Calculated properties

* Ba2MoO5 (P1): r²SCAN r2SCAN gap without the coupling 2.59 eV
* IrSbS (P21/c): r²SCAN nearest neighbours (Ir–S) 2.43 Å, nearest neighbours (Sb–S) 2.54 Å
* Ti₅Pt₄Zn intermetallic (P4/mmm): r²SCAN states at Fermi level with spin-orbit coupling 0.56 per eV per atom, cohesive energy with spin-orbit coupling 5.36 eV/atom
* C₁₇H₁₁NO (Pc): r²SCAN+rVV10 calculated least direct gap 1.87 eV